Calculated properties

Task: estimate the r2SCAN+U result for Ba2CrO3Cl [P4/nmm, no. 129].
Answer: energy separation to the next valence band of the same spin 0.04 eV

Q: What does r2SCAN+rVV10 give for Rb3Bi3NpS8 [R-3m, no. 166]?
A: The energy separation to the next valence band of the same spin is 0.21 eV.

Q: What does DFT-r2SCAN give for La5Ir2O12 [C2/m, no. 12]?
A: The energy separation to the next valence band of the same spin is 0.30 eV.

Task: estimate the DFT-r2SCAN result for SrMnZrN3 [P21/m, no. 11].
Answer: energy separation to the next valence band of the same spin 0.35 eV